* LaRhGa4 (space group Pmma): r²SCAN number of electrons in occupied 4s states per Ga atom 1.1, EF-referenced center of mass of the occupied Ga 4s partial DOS -6.78 eV, number of electrons in occupied 4p states per Ga atom 2.0, EF-referenced center of mass of the occupied Ga 4p partial DOS -3.67 eV
* Cu2MnBr6 (space group C2/c): r²SCAN+U+rVV10 distance between the nearest copper and bromine atoms 2.39 Å, distance between the nearest manganese and bromine atoms 2.60 Å